Computed values

We ran HSE06 on a vacancy of O next to a vacancy of O in HfSiO4 in I41/amd (in its lowest form at each charge) (remark: not checked against measurements) and found that its formation energy relative to the unstrained crystal at -1.5% hydrostatic volume strain, charge +2, Fermi energy at the valence band edge is -2 meV, its formation energy relative to the unstrained crystal at +1.5% hydrostatic volume strain, charge +2, Fermi energy at the valence band edge is -11 meV, its ΔE_form (+2% biaxial strain, (001) plane, q = +2, E_F at VBM) is -140 meV, its formation enthalpy change of the defect in charge state +2 with uniaxial loading along [100] to -1% strain, preferred orientation, Fermi energy at the valence-band edge is -39 meV and its formation enthalpy change of the defect in charge state +2 with uniaxial loading along [100] to +1% strain, preferred orientation, Fermi energy at the valence-band edge is -101 meV. We ran r²SCAN+rVV10//rev-vdW-DF2 on Al(Me-amd)(CH3)2 adsorbed on Al-terminated θ-CuAl2(001) (Me-amd: N,N'-dimethylacetamidinate) (remark: the same calculation in rev-vdW-DF2 missed its lab check; some starts fell apart, so it may be short-lived) and found that its adsorption energy (negative values indicate binding) is -1.99 eV and its formation energy relative to Al(s), CH4(g), NH3(g) and H2(g) is 3.26 eV. We ran ωB97X-D3(BJ) on the gas-phase protolysis Rh(C2H4)2(acac) + HCOOH → Rh(C2H4)2(HCOO) + Hacac (Hacac: acetylacetone (enol), acac: acetylacetonate) and found that its Δ‡S at 298 K and 1 bar (singlet PES, referenced to separated reactants) is -167.1 J/(mol K) and its zero-point energy of the singlet transition state relative to the separated reactants is -7.6 kJ mol⁻¹. We ran DLPNO-CCSD(T)/CBS//B3LYP-D4 plus ωB97M-V/SMD solvation on the Si-C bond-breaking step in wet etching of low-k OSG (modeled by the Si(OSiH3)3-CH3 cluster) by aqueous F⁻ (associative attack at 1 molar etchant, with 3 more water molecules included explicitly) (remark: this method missed its lab check; B3LYP-D4 and ωB97M-V disagree, so the saddle may be misplaced) and found that its overall free-energy barrier ΔG‡ (25 °C, largest climb from the reactants or any earlier minimum) is 202.9 kJ mol⁻¹ and its log10 of the per-bond transition state theory rate in s⁻¹ at 25 °C in 1 M etchant is -22.8.